According to r2SCAN+rVV10, P63/mmc Re(0001) on Fm-3m ZrN(100) has a W_sep of 3.05 J m-2, a d_min (film–substrate) of 2.16 angstrom and a ΔΦ (Re relative to ZrN) of 3.04 eV.

According to r2SCAN+rVV10 with HSE06 band edges, a hexagonal PbI2(0001) [4H polytype]/rhombohedral KErTe2(0001) junction (remark: 4f levels left out) has a VBM of PbI2 relative to KErTe2 of -3.27 eV and a CBM of PbI2 relative to KErTe2 of -2.72 eV.